When cyclo-[C(C(C)(CH<sub>2</sub>))CH(O)CC(C)CHCH] on Ru(0001) is calculated with rev-vdW-DF2, the minimum bond length from adsorbed-species carbon to surface ruthenium is 1.94 Å, the minimum bond length from adsorbed-species oxygen to surface ruthenium is 1.98 Å, the max. C-C bond length (adsorbate) is 1.57 Å and the d(C–O) in the adsorbate is 1.40 Å.